DFT results

Q: What does DFT-PBE give for alpha-cristobalite SiO₂ (P4₁2₁2) (-1% uniaxial strain parallel to [001])?
A: The strain energy is 0.422 meV atom⁻¹ and the applied uniaxial stress (σ > 0 for tension) is -0.452 GPa.

Task: estimate the PET-OMAD-S (machine-learned potential) result for LaLuAl₂O₆ (I-42m) (+3.6% uniaxial strain parallel to [001]).
Answer: strain energy 9.880 meV atom⁻¹ and applied uniaxial stress (σ > 0 for tension) 8.222 GPa

Q: What does PET-OMAD-S (machine-learned potential) give for a sheet of MoS2 (+1.5% uniaxial strain along a shortest lattice vector)?
A: The strain energy is 2.213 meV atom⁻¹ and the 2D uniaxial stress σ (positive in tension) is 1.687 N/m.

Task: estimate the PET-OMat-S (machine-learned potential) result for ordered Cs₀.₅K₀.₅Br (P-3m1) (+1.5% (0001) biaxial strain, out-of-plane dimension fixed).
Answer: strain energy 1.480 meV atom⁻¹ and average in-plane stress (tensile positive) 0.347 GPa

Q: What does MACE-MPA-0+D3(BJ) (machine-learned potential) give for HfZrCl8 (P2) (+1% biaxial strain in the (100) plane)?
A: The strain energy is 0.417 meV atom⁻¹ and the average in-plane stress (tensile positive) is 0.230 GPa.

Q: What does DFT-r2SCAN give for ordered InP₀.₅Sb₀.₅ (P-4m2) (shear strain of +3.6% between the [100] and [001] directions)?
A: The strain energy is 4.087 meV atom⁻¹ and the σ_shear is 1.211 GPa.

Task: estimate the rVV10 result for a 2D sheet of GeSb₂Se₂Te₂ (uniaxial strain of -0.75% parallel to the shortest primitive vector).
Answer: strain energy 0.308 meV atom⁻¹ and 2D uniaxial stress σ (positive in tension) -0.595 N/m

Q: What does DFT-PBEsol give for Te (Pm-3m) (-1.5% biaxial strain in the (110) plane) (remark: doubtful)?
A: The strain energy is 4.113 meV atom⁻¹.

Task: estimate the GFN1-xTB (tight binding) result for InP (biaxially strained by +2.4% in the (001) plane).
Answer: strain energy 7.170 meV atom⁻¹ and average in-plane stress (tensile positive) 1.799 GPa

Q: What does MACE-MPA-0 (machine-learned potential) give for ordered Ge₀.₈₇₅Si₀.₁₂₅ (P3m1) (biaxially strained by -0.5% in the (0001) plane)?
A: The strain energy is 0.614 meV atom⁻¹ and the average in-plane stress (tensile positive) is -0.869 GPa.

Task: estimate the DFT (LDA) result for Al2NP (R3m) (+0.5% uniaxial strain along [1-100]).
Answer: strain energy 0.105 meV atom⁻¹ and applied uniaxial stress (σ > 0 for tension) 0.508 GPa

Q: What does PET-MAD-S 1.6 (machine-learned potential) give for NiCu4 (C2/m) (-1% biaxial strain in the (100) plane)?
A: The strain energy is 1.800 meV atom⁻¹ and the average in-plane stress (tensile positive) is -2.594 GPa.

Task: estimate the DFT-PBEsol result for zinc-blende GaAs (F-43m) (+2% biaxial strain in the (110) plane, other dimensions held).
Answer: strain energy 8.753 meV atom⁻¹ and average in-plane stress (tensile positive) 3.117 GPa

Q: What does BLYP give for Bi₇Sb (R3m) (+1% uniaxial strain parallel to [0001]) (remark: doubtful: it relaxed to a cell whose proportions differ from the given one's by over 8%)?
A: The strain energy is 0.111 meV atom⁻¹ and the applied uniaxial stress (σ > 0 for tension) is 0.086 GPa.

Task: estimate the CHGNet 0.3.0 (machine-learned potential) result for InAl₂P₃ (Cmc2₁) (-2.25% (001) biaxial strain, out-of-plane dimension fixed).
Answer: strain energy 10.69 meV atom⁻¹ and average in-plane stress (tensile positive) -3.610 GPa

Q: What does Stillinger-Weber (force field) give for Cd₂Zn₃S₃Se₂ (R3m) (-3% uniaxial strain parallel to [0001])?
A: The strain energy is 7.335 meV atom⁻¹ and the applied uniaxial stress (σ > 0 for tension) is -3.409 GPa.

Q: What does DFT-PBEsol give for ordered Mg₀.₇₅Zn₀.₂₅O (Pm-3m) (+2.4% uniaxial strain parallel to [111])?
A: The strain energy is 4.984 meV atom⁻¹ and the applied uniaxial stress (σ > 0 for tension) is 7.360 GPa.

Q: What does PET-OMat-S (machine-learned potential) give for Sr₃Ni₂O₅ (Immm) (biaxially strained by -2.4% in the (100) plane)?
A: The strain energy is 11.84 meV atom⁻¹ and the average in-plane stress (tensile positive) is -5.808 GPa.

Q: What does DFT-PBEsol give for CdZnSi₂O₆ (R3) (-1.5% uniaxial strain parallel to [1-100])?
A: The strain energy is 2.026 meV atom⁻¹ and the applied uniaxial stress (σ > 0 for tension) is -4.367 GPa.

Q: What does DFT-PBEsol give for HfSnO₄ (Cmmm) (biaxially strained by +0.5% in the (001) plane)?
A: The strain energy is 0.572 meV atom⁻¹ and the average in-plane stress (tensile positive) is 1.705 GPa.

Q: What does PBE+D3(BJ) give for LaLuO₃ (P3m1) (+1.5% (0001) biaxial strain, out-of-plane dimension fixed)?
A: The strain energy is 7.006 meV atom⁻¹ and the average in-plane stress (tensile positive) is 4.847 GPa.

Task: estimate the PET-OMAD-S (machine-learned potential) result for Sn₂Pt₂S₇Se (Cm) (-3% uniaxial strain parallel to [010]).
Answer: strain energy 4.407 meV atom⁻¹ and applied uniaxial stress (σ > 0 for tension) -2.195 GPa

Q: What does SevenNet-0 (machine-learned potential) give for Pt₃PdSi₄ (Pm) (shear strain of +2.4% between the [001] and [100] directions)?
A: The strain energy is 1.475 meV atom⁻¹ and the σ_shear is 1.279 GPa.

Q: What does DFT-r2SCAN give for fluorite-type CoSi2 (Fm-3m) (-3% uniaxial strain along [111]) (remark: doubtful)?
A: The strain energy is 10.05 meV atom⁻¹.